DFT results

- ordered Hf0.5Zr0.5CrCN [P3m1], superlattice with a 1 + 1 repeat: HSE03 (remark: not the ground state) calculated band-gap energy 0.0 eV
- Mo2As2O [R-3m]: BLYP calculated band-gap energy 0.0 eV
- indium sulfide (InS), sheet, bilayer, 180° twist, S on top of S: PBE+rVV10L calculated band-gap energy 1.5 eV
- ordered NiPtGe0.5Si1.5 [Pm], superlattice with a 2 + 2 repeat: LDA calculated band-gap energy 0.0 eV